Simulation summary

* Ag2Cr3NbS8 [No. 17]: DFT-r2SCAN calculated minimum direct band gap 0.29 eV
* Bi2InGaO6 [No. 14]: DFT-HSE06 calculated minimum direct band gap 4.06 eV, calculated Eg^SOC 3.47 eV, calculated direct gap Eg,dir with spin-orbit coupling included 3.54 eV